{"formula": "Mg3 Mo1 N4", "sg": "No. 31", "xc": "Boltzmann equation in r2SCAN", "wave-like tunneling fraction of the lattice thermal conductivity at 300 K from the Boltzmann transport equation with r2SCAN [%]": 1.00, "lattice thermal conductivity anisotropy ratio κ_max/κ_min at 300 K (BTE, r2SCAN)": 1.27, "smallest eigenvalue of the κ_L tensor at 300 K (r2SCAN-BTE) [W m⁻¹ K⁻¹]": 34.03, "mean relative phonon linewidth at 300 K (BTE, r2SCAN) [%]": 0.70, "Tr(κ_L)/3 at 300 K from DFT (r2SCAN) and the Boltzmann transport equation [W m⁻¹ K⁻¹]": 39.49, "isotropically averaged lattice contribution to the thermal conductivity for a crystallite size of 20 nm at 300 K (DFT, r2SCAN) [W m⁻¹ K⁻¹]": 8.5}
{"formula": "Ga4GeSb2Te", "sg": "I-42m", "xc": "Boltzmann equation in r2SCAN+rVV10", "wave-like tunneling fraction of the lattice thermal conductivity at 300 K from the Boltzmann transport equation with r2SCAN [%]": 0.82, "lattice thermal conductivity anisotropy ratio κ_max/κ_min at 300 K (BTE, r2SCAN)": 1.14, "smallest eigenvalue of the κ_L tensor at 300 K (r2SCAN-BTE) [W m⁻¹ K⁻¹]": 12.33, "r2SCAN+vdW average phonon linewidth-to-frequency ratio at 300 K [%]": 0.8, "Tr(κ_L)/3 at 300 K from DFT (r2SCAN) and the Boltzmann transport equation [W m⁻¹ K⁻¹]": 13.46}
{"formula": "β-sodium metagallate", "xc": "Boltzmann equation in r2SCAN+rVV10", "wave-like tunneling fraction of the lattice thermal conductivity at 300 K from the Boltzmann transport equation with r2SCAN [%]": 4.41, "lattice thermal conductivity anisotropy ratio κ_max/κ_min at 300 K (BTE, r2SCAN)": 1.39, "smallest eigenvalue of the κ_L tensor at 300 K (r2SCAN-BTE) [W m⁻¹ K⁻¹]": 7.85, "mean relative phonon linewidth at 300 K (BTE, r2SCAN) [%]": 1.74, "Tr(κ_L)/3 at 300 K from DFT (r2SCAN) and the Boltzmann transport equation [W m⁻¹ K⁻¹]": 9.45}
{"formula": "Cs2 Pt3 Se4", "sg": "No. 69", "xc": "Boltzmann equation in r2SCAN", "wave-like tunneling fraction of the lattice thermal conductivity at 300 K from the Boltzmann transport equation with r2SCAN [%]": 4.23, "lattice thermal conductivity anisotropy ratio κ_max/κ_min at 300 K (BTE, r2SCAN)": 9.71, "smallest eigenvalue of the κ_L tensor at 300 K (r2SCAN-BTE) [W m⁻¹ K⁻¹]": 0.28, "mean relative phonon linewidth at 300 K (BTE, r2SCAN) [%]": 1.44, "r2SCAN direction-averaged lattice thermal conductivity κ_L at 300 K [W m⁻¹ K⁻¹]": 1.81}